{"formula": "amorphous SiO2 with 4.1 OH per nm²", "case": "reaction O-H* + HfCp(NMe2)3 → O-Hf(C5H5)(NMe2)2* + HNMe2 (HfCp(NMe2)3 = (cyclopentadienyl)tris(dimethylamido)hafnium) at a full inhibitor layer of (dimethylamino)dimethyl(octyl)silane (bound by SiMe2(nOct)(NMe2) + H* → SiC10H23* + C2H7N; 2.8 per nm²), 1.45 nm² cell, gas at 10 Pa", "xc": "transition-state theory on HSE06-D3(BJ)//r2SCAN+rVV10", "remark": "not checked against measurements; from a constrained structure, not a true saddle; one patch of a glass that a learned potential made; the slab has a lower form; with estimated vibrations", "lg(k/s⁻¹) for the reaction starting from the adsorbed state, 250 °C": -38.6}